Calculated properties

Si (Fd-3m, no. 227), Shockley partial with its Burgers vector at 90° to the dislocation line, Burgers vector 1/6⟨112⟩, line along ⟨110⟩, glide plane (111), core structure: glide set, with the double-period reconstruction, dipole array with cores 19 Å apart / r2SCAN (remark: not checked against measurements) / shortest Si–Si bond in the dislocation core: 2.31 Å / d_max(Si–Si) at the core: 2.46 Å